| Compound | Space group | Functional | Formation energy [eV per atom] |
|---|---|---|---|
| Ag<sub>3</sub>Cd<sub>2</sub>GeO<sub>6</sub> | C2/m | DFT-r2SCAN | -0.9 |
| CoRhAl<sub>2</sub> | P4/mmm | DFT-r2SCAN | -0.8 |
| Ta3Mn2Rh | P4/mmm | DFT-r2SCAN | -0.2 |
| Ta4CoNi | I422 | DFT-r2SCAN | -0.2 |
| Mg<sub>2</sub>Pd<sub>2</sub>Pt<sub>4</sub>P | I4/mmm | DFT-r2SCAN | -0.6 |
| CaPd2Zn4 | P42/mnm | DFT-r2SCAN | -0.5 |
| Sc<sub>2</sub>Zr<sub>4</sub>Ti | R3m | DFT-r2SCAN | 0.1 |
| Ti<sub>4</sub>RhCu | Cmmm | DFT-r2SCAN | -0.4 |
| Y<sub>3</sub>Sc<sub>2</sub>S<sub>7</sub> | C2/m | DFT-r2SCAN | -2.3 |
| La<sub>8</sub>Al<sub>3</sub>Ge<sub>9</sub> | C2/m | DFT-r2SCAN | -0.8 |
| EuMnPO | Pmc2<sub>1</sub> | DFT-r2SCAN | -1.7 |
| Sr<sub>2</sub>Au<sub>3</sub>ZnGa<sub>4</sub> | P-4m2 | DFT-r2SCAN | -0.6 |
| K<sub>3</sub>CoH<sub>6</sub> | Pnma | DFT-r2SCAN | -0.3 |
| Ca<sub>3</sub>PuTe<sub>4</sub> | P4/mmm | r2SCAN+rVV10 | -1.8 |
| LaYRu<sub>4</sub> | R3m | DFT-r2SCAN | -0.2 |
| SrZnGe<sub>3</sub> | I4mm | DFT-r2SCAN | -0.3 |
| RbBe<sub>2</sub>PuF<sub>8</sub> | R32 | DFT-r2SCAN | -3.6 |
| Zr<sub>3</sub>Ni<sub>8</sub>Zn | R3m | DFT-r2SCAN | -0.4 |
| LaY2Ni4Zn2 | C2/m | DFT-r2SCAN | -0.4 |
| Tl<sub>2</sub>Y<sub>2</sub>Te<sub>3</sub>S | P3m1 | r2SCAN+rVV10 | -1.3 |
| Ba<sub>3</sub>Pd<sub>2</sub> | R-3 | DFT-r2SCAN | -0.5 |
| Al4GeS4 | Pa-3 | DFT-r2SCAN | -1.0 |
| Ba<sub>2</sub>Pd<sub>6</sub>AlB | R-3m | DFT-r2SCAN | -0.6 |
| UPtSn | F-43m | DFT-r2SCAN | -0.8 |
| La<sub>3</sub>Mg<sub>7</sub>Zn<sub>4</sub> | C2/m | DFT-r2SCAN | -0.2 |
| Na<sub>3</sub>Mn<sub>4</sub>Te<sub>6</sub> | C2/m | r2SCAN+rVV10 | -0.7 |
| cubic perovskite BaZrS<sub>3</sub> | - | r2SCAN+rVV10 | -2.1 |
| Mg2FeIr5Si2 | P4/mbm | DFT-r2SCAN | -0.5 |
| CaVSi4O10 | P4/ncc | r2SCAN+U | -3.0 |
| Sr2AlSi | P21/m | DFT-r2SCAN | -0.4 |
| Mg<sub>2</sub>Cu<sub>3</sub>In<sub>3</sub> | P6<sub>3</sub>/mcm | DFT-r2SCAN | 0.0 |
| C11H7Br2N5O6 | P-1 | r2SCAN+rVV10 | -0.2 |